First-principles data

crystal & space group & system & theory & remark & result \\
\hline
C16 Zr2Ni & I4/mcm & - & DFT-r2SCAN & - & density of states within about 0.4 eV of the Fermi level 1.073 states/eV per atom \\
tetragonal YScV₂Si₄S₄ & I4mm, No. 107 & - & DFT-r2SCAN & - & density of states within about 0.4 eV of the Fermi level 0.402 states/eV per atom \\
Ga2GeSe & R3m & - & r²SCAN+rVV10 & - & density of states within about 0.4 eV of the Fermi level 0.131 states/eV per atom \\
trigonal Si₂GeSn & P3m1, No. 156 & - & MS2 & - & density of states within about 0.4 eV of the Fermi level 0.036 states/eV per atom \\
hexagonal HfRuB (hafnium ruthenium boride) & P6̄2m, No. 189 & - & DFT-r2SCAN & doubtful: the average over energy may be far from the value at the Fermi level itself, and can even change the other way & density of states within about 0.4 eV of the Fermi level 0.209 states/eV per atom \\
C11b Cr2Al & I4/mmm & Si substituting for Al, 11.1% Si & LAK & - & density of states within about 0.4 eV of the Fermi level 0.666 states/eV per atom \\
Mo5B2Si & Fmmm & Ga substituting for Si, 1 in 4 & DFT (LDA) & - & density of states within about 0.4 eV of the Fermi level 0.603 states/eV per atom \\
tetragonal CaZrPt₆B (calcium zirconium platinum boride) & P4mm, No. 99 & neutral missing Ca atom, 36-atom cell & DFT-PBEsol & - & density of states within about 0.4 eV of the Fermi level 0.322 states/eV per atom \\
rhombohedral NaBiH₆ (sodium bismuth hydride) & R3̄, No. 148 & - & DFT-PBE & - & density of states within about 0.4 eV of the Fermi level 0.071 states/eV per atom \\
WC-type NbN & P6̄m2, No. 187 & neutral missing N atom, 54-atom cell & DFT-r2SCAN & - & density of states within about 0.4 eV of the Fermi level 0.150 states/eV per atom \\
CaF2-type CoSi₂ & - & neutral antisite Si on the Co sublattice, 24-atom cell & DFT-PBEsol & - & density of states within about 0.4 eV of the Fermi level 0.248 states/eV per atom \\
monoclinic TiVSi₄ (titanium vanadium silicide) & P2₁/m, No. 11 & - & DFT-PBEsol & - & density of states within about 0.4 eV of the Fermi level 0.503 states/eV per atom \\
tetragonal V₅S₄ (vanadium sulfide) & I4/m, No. 87 & - & DFT-r2SCAN & - & density of states within about 0.4 eV of the Fermi level 0.594 states/eV per atom \\
trigonal B₃N₂P & P3m1, No. 156 & Ge replacing P, 1 in 4 & DFT-PBEsol & - & density of states within about 0.4 eV of the Fermi level 0.088 states/eV per atom \\
orthorhombic CoNiAl₂ intermetallic & Pmma, No. 51 & - & DFT-r2SCAN & - & density of states within about 0.4 eV of the Fermi level 0.512 states/eV per atom \\
hexagonal PdCo₅ intermetallic & P6̄m2, No. 187 & Fe replacing Co (site 3 of 3), 5% Fe & DFT-PBE & - & density of states within about 0.4 eV of the Fermi level 0.996 states/eV per atom; spin polarisation near the Fermi level -64.10 %; net spin moment of the cell 35.88 μB; largest spin moment on one atom 2.767 μB \\
orthorhombic HfTa₂ZrSi₄ (hafnium tantalum zirconium silicide) & Pmm2, No. 25 & neutral antisite Ta on the Zr sublattice, 32-atom cell & DFT (LDA) & - & density of states within about 0.4 eV of the Fermi level 0.461 states/eV per atom \\
monoclinic Hf₆C₅ (hafnium carbide) & C2/m, No. 12 & - & r²SCAN+SOC & - & density of states within about 0.4 eV of the Fermi level 0.216 states/eV per atom \\
hexagonal Rb₃As (rubidium arsenide) & P6₃/mmc, No. 194 & - & DFT-r2SCAN & doubtful & density of states within about 0.4 eV of the Fermi level 0.081 states/eV per atom \\
monoclinic Sn₂SiGe₇ & Cm, No. 8 & neutral missing Ge atom (site 7 of 7), 30-atom cell & DFT-r2SCAN & - & density of states within about 0.4 eV of the Fermi level 0.223 states/eV per atom \\
hexagonal BaSrZn₂Ge₂ (barium strontium zinc germanide) & P6̄m2, No. 187 & neutral interstitial Ge, 24-atom cell & DFT-PBE & - & density of states within about 0.4 eV of the Fermi level 0.361 states/eV per atom \\
cubic Si₄Ge₃C & P4̄3m, No. 215 & - & DFT (LDA) & - & density of states within about 0.4 eV of the Fermi level 0.080 states/eV per atom; energy of mixing from SiC and SiGe in the F-43m structure 265.3 meV/atom \\
cubic HfZr₃C₄ (hafnium zirconium carbide) & Pm3̄m, No. 221 & neutral antisite Zr on the Hf sublattice, 32-atom cell & PW91 & - & density of states within about 0.4 eV of the Fermi level 0.154 states/eV per atom \\
covellite CuS & P63/mmc & - & DFT-PBEsol & - & density of states within about 0.4 eV of the Fermi level 0.297 states/eV per atom \\